Simulation summary

| crystal | case | method | remark | domain-wall motion barrier without the defect, for the same wall area [eV] |
|---|---|---|---|---|
| proton bound to O at the 180° domain wall on (11-20) in R3c LiTaO3 | on the Y wall with the defect in charge state +1 at (0.25, 0.625, 0.875) of the paraelectric parent's rhombohedral cell, one defect every 81 Å² of wall | LDA on r²SCAN+rVV10 geometries | not checked against measurements | 0.126 |
| hafnium substituting for aluminum at the 180-degree domain wall on (21-30) in wurtzite AlN | array of kinks spaced 2.5 cells apart on an IDB*, wall moves as the kinks move, defect of charge +1, wall area 82 Å²/defect | r²SCAN+rVV10 | not checked against measurements | 1.025 |
| O-bound H⁺ at the 180° DW on (110) in o-Hf0.5Zr0.5O2 (Pca2_1) | with the tetragonal pattern reversed and the polar layers in register, cations ordered in planes that alternate along c, charge +1, defect at (0.25, 0.25, 0.25) of the non-polar parent's cell, 4-fold O site, one defect per 74 Å² of wall, wall moving with oxygen crossing the cation plane | HSE06 on r²SCAN+rVV10 geometries | not checked against measurements; depends on the cell's width | 0.283 |
| lanthanum substituted on the hafnium site at the 180° domain wall on (110) in ferroelectric Pca2_1 Hf0.5Zr0.5O2 | with the tetragonal pattern reversed and the polar layers in register, cations ordered in planes that alternate along c, charge -1, defect at (0, 0, 0) of the non-polar parent's cell, one defect per 74 Å² of wall, wall moving with oxygen crossing the cation plane | r²SCAN on r²SCAN+rVV10 geometries | not checked against measurements; depends on the cell's width | 0.262 |
| germanium substituting for aluminum at the 180-degree domain wall on (21-30) in wurtzite AlN | array of kinks spaced 2.5 cells apart on an IDB*, wall moves as the kinks move, defect of charge +1, wall area 82 Å²/defect | PBEsol on r²SCAN+rVV10 geometries | not checked against measurements | 0.940 |
| manganese substituting for aluminum at the 180-degree domain wall on (10-10) in wurtzite AlN | zigzag IDB* wall, defect charge q = -1, A_wall = 93 Å² per defect, flat-wall switching path | LDA on r²SCAN+rVV10 geometries | not checked against measurements | 2.976 |
| Sc_Al–V_N pair at the 180° domain wall lying in the (21-30) plane of wurtzite AlN | IDB* wall with one kink per 2.5 unit cells, moving by kink propagation, q = +1, defect sites (0.333, 0.667, 0) and (0.333, 0.667, 0.5) in the non-polar parent cell, wall area per defect 82 Å² | HSE06 on r²SCAN+rVV10 geometries | not checked against measurements | 1.011 |
| Ta in place of Hf paired with N in place of O at the 180° domain wall on (010) in polar orthorhombic (Pca21) Hf0.5Zr0.5O2 | one defect pair of net charge 0 per 53 Å² of wall, located at (0, 0, 0) and (0.25, -0.25, 0.25) of the non-polar parent cell, 3-coordinate oxygen site, cation species alternating plane by plane along c, tetragonal pattern conserved, polar layers in registry, oxygen remaining in its tetrahedral cation cage during wall motion | LDA on r²SCAN+rVV10 geometries | not checked against measurements | 0.080 |
| a vacancy of O at the 180° domain wall on (100) in tetragonal PbTiO3 | with a and b clamped to SrTiO3, charge +2, defect at (0.5, 0.5, 0) of the non-polar parent's cell, one defect per 65 Å² of wall, wall moving held flat | r²SCAN+rVV10 | not checked against measurements | 0.317 |
| Al_Hf–V_O pair at the 180° domain wall lying in the (010) plane of the polar o-phase (Pca2₁) of HfO2 | tetragonal order retained and polar layers in registry across the DW, defect charge +1, sites (0, 0, 0) and (0.25, -0.25, -0.25) of the nonpolar reference cell, O site coordination 3, 1 pair/53 Å² of DW, DW propagation by intra-tetrahedral O displacement | HSE06 on r²SCAN+rVV10 geometries | not checked against measurements | 0.254 |
| Gd_Hf–V_O pair at the 180° domain wall lying in the (010) plane of the polar o-phase (Pca2₁) of HfO2 | tetragonal order retained and polar layers in registry across the DW, defect charge +1, sites (0, 0, 0) and (0.25, -0.25, 0.25) of the nonpolar reference cell, O site coordination 3, 1 pair/53 Å² of DW, DW propagation by intra-tetrahedral O displacement | PBEsol on r²SCAN+rVV10 geometries | not checked against measurements | 0.234 |
| scandium substituted on the hafnium site at the 180° domain wall on (010) in ferroelectric Pca2_1 HfO2 | tetragonal mode preserved across the wall, polar layers in registry, charge state -1, defect at (0, 0, 0) in the nonpolar parent cell, one defect per 53 Å² of wall, wall motion with O remaining inside its cation tetrahedron | LDA on r²SCAN+rVV10 geometries | not checked against measurements | 0.191 |
| proton bound to O at the head-to-tail 90° domain wall on (011) in polar orthorhombic (Pca21) HfO2 | a twin that exchanges b and c, by the operation (a,c,b), charge +1, defect at (0.25, 0.75, 0.25) of the non-polar parent's cell, O site 3-fold in one domain and 4-fold in the other, one defect per 74 Å² of wall, wall moving with oxygen staying in its cation tetrahedron | r²SCAN on r²SCAN+rVV10 geometries | not checked against measurements | 0.064 |
| oxygen substituting for nitrogen at the 180-degree domain wall on (10-10) in wurtzite AlN | zigzag inversion domain boundary IDB*, +4% biaxial strain in the basal plane, charge state +1, one defect per 94 Å² of wall area, wall kept planar as it moves | r²SCAN+rVV10 | not checked against measurements | 2.007 |
| an interstitial O at the 180° domain wall on (010) in polar orthorhombic (Pca21) Hf0.5Zr0.5O2 | with the tetragonal pattern reversed and the polar layers in register, which is locally Pbca, cations ordered in planes that alternate along c, charge -2, defect at (0.5, 0, 1) of the non-polar parent's cell, one defect per 53 Å² of wall, wall moving with oxygen crossing the cation plane | r²SCAN+rVV10 | not checked against measurements | 0.743 |
| proton bound to O at the 180° domain wall on (100) in tetragonal PbTiO3 | film lattice parameters a and b pinned to SrTiO3, defect charge +1, on site (0.5, 0.5, 0) of the non-polar prototype cell, one defect in every 65 Å² of wall plane, wall held planar throughout its motion | HSE06 on r²SCAN+rVV10 geometries | not checked against measurements; may not be converged with the cell's length | 0.402 |
| proton attached to N at the 180° (10-10) domain boundary in wurtzite-type AlN | zigzag IDB* wall, defect charge q = +1, A_wall = 93 Å² per defect, flat-wall switching path | r²SCAN+rVV10 | not checked against measurements | 3.109 |
| V_O at the 180° domain wall parallel to (100) in the polar orthorhombic Pca2₁ phase of HfO2 | with the tetragonal pattern reversed and the polar layers in register, charge 0, defect at (0.25, 0.75, 0.25) of the non-polar parent's cell, 3-fold O site, one defect per 51 Å² of wall, wall moving with oxygen crossing the cation plane | PBEsol on r²SCAN+rVV10 geometries | not checked against measurements | 0.103 |
| La in place of Hf paired with a vacancy of O at the 180° domain wall on (010) in polar orthorhombic (Pca21) HfO2 | with the tetragonal pattern kept and the polar layers in register, charge +1, defect at (0, 0, 0) and (-0.25, -0.25, -0.25) of the non-polar parent's cell, 3-fold O site, one defect per 53 Å² of wall, wall moving with oxygen staying in its cation tetrahedron | HSE06 on r²SCAN+rVV10 geometries | not checked against measurements | 0.254 |
| scandium substituted on the zirconium site at the 180° domain wall on (010) in ferroelectric Pca2_1 ZrO2 | tetragonal mode preserved across the wall, polar layers in registry, charge state -1, defect at (0, 0, 0) in the nonpolar parent cell, one defect per 54 Å² of wall, wall motion with O remaining inside its cation tetrahedron | LDA on r²SCAN+rVV10 geometries | not checked against measurements | 0.174 |
| gallium substituting for zinc at the 180-degree domain wall on (21-30) in wurtzite ZnO | array of kinks spaced 2.5 cells apart on an IDB*, wall moves as the kinks move, defect of charge +1, wall area 89 Å²/defect | r²SCAN on r²SCAN+rVV10 geometries | not checked against measurements | 0.486 |
| nitrogen substituted on the oxygen site at the 180° domain wall on (010) in ferroelectric Pca2_1 HfO2 | with the tetragonal pattern kept and the polar layers in register, at -1% biaxial strain across the polar axis, charge -1, defect at (0.25, 0.75, 0.25) of the non-polar parent's cell, 3-fold O site, one defect per 53 Å² of wall, wall moving with oxygen staying in its cation tetrahedron | HSE06 on r²SCAN+rVV10 geometries | not checked against measurements | 0.193 |
| Si in place of Al at the 180° domain wall on (10-10) in wurtzite AlN | the zigzag inversion boundary IDB*, charge +1, one defect per 93 Å² of wall, wall moving held flat | r²SCAN+rVV10 | not checked against measurements | 3.109 |
| F in place of O at the 180° domain wall on (100) in tetragonal PbTiO3 | with a and b clamped to SrTiO3, charge +1, defect at (0.5, 0.5, 0) of the non-polar parent's cell, one defect per 65 Å² of wall, wall moving held flat | LDA on r²SCAN+rVV10 geometries | not checked against measurements; may not be converged with the cell's length | 0.360 |